| formula | system | method | remark | result |
|---|---|---|---|---|
| amorphous SiO2 surface with 4.1 OH groups per nm² | band of the O-H stretch of hydrogen-bonded OH bonded to Si (the 2nd highest in wavenumber of 3 such; one mode per cell) at the reacting site after the step O-H* + SiMe3(NC4H8) → O-SiMe2(NC4H8)* + CH4, slab model with a cell area of 1.5 nm² | rev-vdW-DF2 | not checked against measurements; one small patch, and a learned potential made the glass; the product may have lower forms | infrared intensity (per cell, field normal to the surface) 1.2 km/mol |
| initially bare monoclinic HfO2(-111), then modified (O replaced by 2 F: 0.8 per nm²) | recoil ejection of HfF from the surface, kick along the outward normal to the group HfF as a whole with ligands that it shared with its neighbours, which has 5 Hf-O, 1 Hf-F and 1 F-Hf bonds to the surface and whose Hf lies 1.23 Å below the highest atom, 1.31 nm² cell at 0 K, one trajectory after a recoil of 19.28 eV, the departing fragment being the kicked atoms with any ligands that hung on them, less any that have broken away | r2SCAN molecular dynamics | may be off, as the trajectory didn't conserve energy well | kinetic energy of the departing fragment along the normal (at 13.57 fs) 16.95 eV; kinetic energy of the departing fragment along the normal (at 24.88 fs) 13.95 eV; kinetic energy of the departing fragment along the normal (at 39.9 fs) 10.35 eV; kinetic energy of the departing fragment along the normal (at 56.87 fs) 6.98 eV; kinetic energy of the departing fragment along the normal (at 79.72 fs) 3.56 eV; kinetic energy of the departing fragment along the normal (at 109.13 fs) 2.34 eV |
| Si(111):H with one H on every top-layer Si atom, plus 5.2 adsorbed H per nm² | reaction 1/2 H2(g) → H(surface), in-plane supercell area: 1.15 nm2 | HSE06//r2SCAN+rVV10 | r2SCAN+rVV10 missed its lab check on metals; a rebuilt layer, which a real surface needn't reach | mean reaction energy (from 3.5 per nm² up to this coverage) -0.04 eV |